V4ZnSnC2 in P-6m2, #187 was studied in PET-MAD-S 1.6 (machine-learned potential), where its bulk modulus B0 equals 143 GPa.